DFT results

## InGaZnO4 (amorphous), O atom (bonded to 1 In and 3 Zn; 2.53 Å from the defect) at an O vacancy (charge +2; the missing O was bonded to 2 In, 1 Ga and 1 Zn; nearest metals In at 2.3 Å, Zn at 2.4 Å, In at 2.5 Å, Ga at 2.8 Å and Zn at 3.3 Å)
LAK on r2SCAN geometries results
remark: such values missed their lab check; a learned potential made the glass
¹⁷O quadrupole coupling constant (C_Q): 1.90 MHz